Computed values

Sr-terminated orthorhombic perovskite-type SrSnO₃(010)–CuPd(110) interface by r2SCAN+rVV10 -> equilibrium interface separation d_eq 2.36 Å
CuAl2-type Ta₂B(101)–Ir(001) interface by r2SCAN+rVV10 -> equilibrium interface separation d_eq 1.69 Å
rock salt-type NaCl(001)–Fe(110) interface by r2SCAN+rVV10 -> equilibrium interface separation d_eq 2.79 Å
rhenium trioxide-type ReO₃(110)–Cu(001) interface by r2SCAN+rVV10 -> equilibrium interface separation d_eq 1.26 Å
Sr-terminated orthorhombic perovskite-type SrHfO₃(101)–Cd(0001) interface by r2SCAN+rVV10 -> equilibrium interface separation d_eq 2.86 Å
wurtzite-type AlN(112̄0)–Mg(0001) interface by r2SCAN+rVV10 -> equilibrium interface separation d_eq 1.97 Å
Si-terminated X1 oxyorthosilicate-type La₂SiO₅(010)–Rh(001) interface by r2SCAN+rVV10 -> equilibrium interface separation d_eq 1.83 Å
C(110) (diamond type)–Sr(111) interface by r2SCAN+rVV10 -> equilibrium interface separation d_eq 2.01 Å
cubic perovskite-type KTaO₃(110)–V(110) interface by r2SCAN+rVV10 (remark: the interface didn't stay intact) -> equilibrium interface separation d_eq 1.09 Å
β-NaFeO2-type MgSiN₂(010)–Rh(111) interface by r2SCAN+rVV10 -> equilibrium interface separation d_eq 1.77 Å
Sr-terminated orthorhombic perovskite-type SrHfO₃(101)–RuAl(110) interface by r2SCAN+rVV10 -> equilibrium interface separation d_eq 2.24 Å
B-type pentoxide-type Nb₂O₅(111)–Bi(0001) interface by r2SCAN+rVV10 -> equilibrium interface separation d_eq 2.37 Å
wurtzite-type BeO(101̄0)–Cr(110) interface by r2SCAN+rVV10 -> equilibrium interface separation d_eq 2.03 Å
Cu(001) on Al2O3(01−12) (corundum structure) by r2SCAN+rVV10 -> equilibrium interface separation d_eq 2.03 Å
rutile-type SnO₂(100)–Sr(001) interface by r2SCAN+rVV10 -> equilibrium interface separation d_eq 0.82 Å
CuZn(110) on Al-ended LiAlO2(101) (γ-LiAlO2 structure) by r2SCAN+rVV10 -> equilibrium interface separation d_eq 1.69 Å